crystal  system  theory  remark  E(triplet) − E(singlet) [eV]
gaseous Mo(iPrCp)2H⁺  singlet, rearranged, cation of: hydridobis(isopropylcyclopentadienyl)molybdenum  PBE0-D3(BJ)//ωB97X-D3(BJ)  a ground state's spin is unsure  -0.01
gaseous Mo(OMe)4  name: tetramethoxomolybdenum  r2SCAN-D4//ωB97X-D3(BJ)  a ground state's spin is unsure  -0.03
gaseous HfBr2  name: hafnium dibromide  ωB97M-V//ωB97X-D3(BJ)  spin-contaminated  0.54
gaseous Ni(NH3)  name: amminenickel  PBE0-D3(BJ)//ωB97X-D3(BJ)  a ground state's spin is unsure  0.08
gaseous HfMeF  name: fluoro(methyl)hafnium  B2GP-PLYP-D3(BJ)//ωB97X-D3(BJ)  the spin-orbit correction may lower a closed shell slightly too much  0.52
gaseous MoCp(CO)3⁺  singlet, cation of: tricarbonyl(cyclopentadienyl)molybdenum  r2SCAN-D4//ωB97X-D3(BJ)  -  0.18
gaseous HfI3⁻  singlet, anion of: hafnium triiodide  r2SCAN-D4//ωB97X-D3(BJ)  a ground state's spin is unsure  0.02
gaseous TiCp(OMe)2⁻  singlet, anion of: (cyclopentadienyl)dimethoxotitanium  r2SCAN-D4//ωB97X-D3(BJ)  a ground state's spin is unsure; more diffuse functions might bind the anion more; the ion is at best metastable  -0.02